DFT results

Task: estimate the HSE06 result for the perovskite BiInO3(010) surface (Pna2_1, no. 33) (8.4 Å thick layer).
Answer: IP 6.40 eV

Task: estimate the r²SCAN result for the Rb3AuI2(100) surface (I4/mmm, no. 139) (7.6 Å thick layer).
Answer: IP 4.85 eV